Task: estimate the MN15-L result for monoclinic Ti2TaMoNb2C6 in #5 ((001) in-plane biaxial strain of -1.5%, no out-of-plane cell relaxation).
Answer: density of states within about 0.4 eV of the Fermi level 0.297 states/eV per atom

Task: estimate the PET-OMat-S (machine-learned potential) result for orthorhombic YFe2Si2 in #69.
Answer: highest zone-centre vibration of the computed cell 417.5 cm⁻¹

Q: What does WC give for orthorhombic Ti3Pt3GeSi2 in #44?
A: The hole mass (harmonic mean over directions) is 0.727 m_e.

Q: What does GW (G0W0 from PBE) give for CaSnSeO6 in P312?
A: The computed smallest direct gap is 4.773 eV.

Q: What does RPA@r2SCAN give for Sr2CdO3 in P-3m1?
A: The energy of formation is -2.4 eV/atom.

Q: What does HISS give for cubic TiOs2Sn in #225?
A: The volume is 15 Å³/atom.

Task: estimate the r2SCAN+rVV10 result for CdHg2Mn2O5 in R3m.
Answer: density of states within about 0.2 eV of the Fermi level 0.169 states/eV per atom, spin polarisation near the Fermi level 57.01 % and largest spin moment on one atom 4.033 μB

Task: estimate the DFT-LDA result for monoclinic Rb2H2Se in #15.
Answer: shear modulus (Hill average) 5.91 GPa, Young's modulus (Hill average) 16.11 GPa, Poisson's ratio (Hill average) 0.364, longitudinal speed of sound in a polycrystal 2.777 km/s and transverse speed of sound in a polycrystal 1.286 km/s